With LAK on r2SCAN geometries, we obtain for a Zn atom (bonded to 4 O; 3.73 Å from the defect) at an O vacancy (charge 0; the missing O was bonded to 2 In and 1 Ga; nearest metals In at 2.4 Å, In at 2.5 Å, Ga at 3.1 Å, Ga at 3.4 Å and In at 3.5 Å) in amorphous InGaZnO4 of low density (5.24 g/cm³) (remark: such values missed their lab check; a learned potential made the glass) a ⁶⁷Zn quadrupolar coupling constant C_Q of 30.0 MHz.

Calculations on a Zn atom (neighbours O at 1.97, 2.02 and 2.07 Å; H at 1.66 Å; nearest metal Zn at 2.60 Å; 1.66 Å from the defect) at interstitial H (charge -1; as H on metal; nearest metals Zn at 1.7 Å, Zn at 1.7 Å, Zn at 2.9 Å, In at 2.9 Å and Zn at 3.1 Å) in amorphous In-Zn oxide (In:Zn = 1:3) with DFT-r2SCAN (remark: such values missed their lab check; a learned potential made the glass; usually not the lowest form at this charge) yield a ⁶⁷Zn quadrupolar coupling constant C_Q of 16.1 MHz and an EFG tensor asymmetry of 0.53.